Calculated properties

1. Th4PNAs2O2 [Pm, no. 6]: GGA-PBEsol (remark: doubtful: the cell and its end members may not have kept one structure) ΔH_mix relative to Th2NAsO (P2/m) and Th2PAsO (P2/m) 68.17 meV atom⁻¹